Calculated properties

Formula, Space group, System, Method, Remark, γ_surf [J/m2]
TiNbMnRu(110) surface, "F-43m, #216", 6.5 Å slab, GGA-PBEsol, -, 2.87
RbAlPH, P63mc, "(11-20) surface, 5.9 Å film", r²SCAN, -, 0.54
SrZnSn2(010) surface, "P2_1/m, #11", 6.8 Å slab, r²SCAN+SOC, doubtful: it includes the strain energy of another functional's geometry, 0.65
ordered Ga0.5Al0.5Sb(110) surface, "I-42d, #122", 17.4 Å slab, r²SCAN+D4, doubtful: it includes the strain energy of another functional's geometry, 0.72
CrTiSiN(11-20) surface, "R3m, #160", 4.3 Å slab, PET-OMat-S (machine-learned potential), -, 1.64
BaAg2SiSe2Te2(110) surface, "Fmm2, #42", 14.5 Å slab, MACE-MPA-0 (machine-learned potential), -, 0.17
SrBe2N2(101) surface, "I4/mcm, #140", 8.9 Å slab, r²SCAN, -, 1.35
Ga2Al2NP3(11-20) surface, "P3m1, #156", 3.7 Å slab, r²SCAN, doubtful: it includes the strain energy of another functional's geometry, 0.45
Cs2BiF6(10-10) surface, "P-3m1, #164", 16.8 Å slab, PET-MAD-S 1.6 (machine-learned potential), -, 0.20
ordered GaAs0.8Sb0.2(100) surface, "I-4m2, #119", 4.1 Å slab, r²SCAN+D3(BJ), doubtful: it includes the strain energy of another functional's geometry, 0.65
Ag6ZnSn2(110) surface, "Immm, #71", 11.4 Å slab, HSE, doubtful: it includes the strain energy of another functional's geometry, 0.40
Ag2MnCr2S6(110) surface, "C2/m, #12", 10.1 Å slab, GGA-PBEsol, -, 0.71
CaHfIr(100) surface, "P4/nmm, #129", 4.5 Å slab, vdW-DF-C09, doubtful: it includes the strain energy of another functional's geometry, 1.44
Nb2Rh2InSb, I-42d, "(110) surface, 6.5 Å film", HSE, doubtful: it includes the strain energy of another functional's geometry, 2.10
Mg5Pt3, I4/mcm, "(101) surface, 9.4 Å film", r²SCAN, -, 1.11
LaFeGe3(100) surface, "I4mm, #107", 8.6 Å slab, PET-OMat-S (machine-learned potential), -, 0.99
YScGa(100) surface, "P4/nmm, #129", 12.7 Å slab, LDA, doubtful: it includes the strain energy of another functional's geometry, 1.29
BaPdGe(110) surface, "P2_13, #198", 14.3 Å slab, GGA-PBEsol, -, 0.87
In3Ga2Sb5, I-4m2, "(100) surface, 9.0 Å film", MACE-MPA-0 (machine-learned potential), -, 0.40
Cu2ZnSnSeTe3(010) surface, "Cm, #8", 4.2 Å slab, GAM, doubtful: it includes the strain energy of another functional's geometry, 0.22
In2CuAu3Sn3(11-20) surface, "P3m1, #156", 9.2 Å slab, PET-MAD-S 1.6 (machine-learned potential), -, 0.66
FeRh4Si2, R-3m, "(0001) surface, 13.3 Å film", SOGGA, doubtful: it includes the strain energy of another functional's geometry, 2.08
TiTa2(110) surface, "I4/mmm, #139", 13.9 Å slab, EAM (force field), -, 1.79
Li3LaAs2, P-3m1, "(10-10) surface, 18.7 Å film", r²SCAN+D3(BJ), -, 1.39
RbNaO(100) surface, "P4/nmm, #129", 4.0 Å slab, SCAN, doubtful: it includes the strain energy of another functional's geometry, 0.24
MgMo4Ir5(110) surface, "P4/mmm, #123", 5.9 Å slab, HSE, doubtful: it includes the strain energy of another functional's geometry, 3.24
MgCN2, Pnma, "(010) surface, 6.5 Å film", GGA-PBEsol, -, 0.70
MgLa2(100) surface, "Cmcm, #63", 3.8 Å slab, r²SCAN+D4, -, 0.89
RhCo(11-20) surface, "P-3m1, #164", 7.8 Å slab, HISS, doubtful: it includes the strain energy of another functional's geometry, 2.12
PtAgCu2(100) surface, "I4/mmm, #139", 6.0 Å slab, GGA-PBEsol, -, 1.70
NaLi2CrO4(100) surface, "I-42m, #121", 5.0 Å slab, r²SCAN, -, 0.67
Ti5Mo3(110) surface, "P4/mmm, #123", 11.2 Å slab, GGA-PBEsol, -, 2.25